Calculated properties

1. non-crystalline InGaZnO4, O atom (bonded to 2 In and 1 Zn; 2.92 Å from the defect) at an O vacancy holding one H (charge +1; as H on metal; the missing O was bonded to 1 Ga and 3 Zn; nearest metals Zn at 1.8 Å, Zn at 1.9 Å, Zn at 2.6 Å, Ga at 3.0 Å and In at 3.4 Å): DFT (r2SCAN) (remark: such values missed their lab check; a learned potential made the glass) quadrupole coupling C_Q of ¹⁷O 5.85 MHz, field-gradient asymmetry η 0.34